DFT results

Ru(0001)-(2×2) with 0.25 ML of O in hcp sites, As atom (bonded to 3 H, and to Ru of the surface) of intact adsorbed AsH3, adsorbed at a surface density of 0.99 × 10¹⁴ per cm² by r2SCAN ΔSCF on r2SCAN+rVV10 geometries (remark: not checked against measurements; at best metastable, as a reacted form is lower) => As 3d5/2 binding energy shift relative to As bonded to 3 H in gas-phase AsH₃, with the work function of the adsorbate-free surface added -1.38 eV, initial-state component of the As 3d5/2 XPS chemical shift with respect to As coordinated by 3 H in gaseous AsH₃, after addition of the adsorbate-free substrate's work function 1.76 eV, core-hole relaxation component of the arsenic 3d5/2 binding energy shift relative to As bonded to 3 H in an isolated AsH₃ molecule, vacuum-aligned by adding the work function of the adsorbate-free slab -3.14 eV
SiI₂OCH(CH₂N(CH₃)₂)(CH₃)* → SiIOCH(CH₂N(CH₃)₂)(CH₃)* + I* on the Ni-terminated δ-Ni₂Si(100) surface (b < a < c) by rev-vdW-DF2 => breaking Si-I bond distance at the TS 3.33 Å, ν‡ (magnitude of the imaginary frequency, fixed slab) 32 cm⁻¹, q_Bader(ads) at the TS 0.09 e, zero-point energy contribution to the forward activation barrier -0.01 eV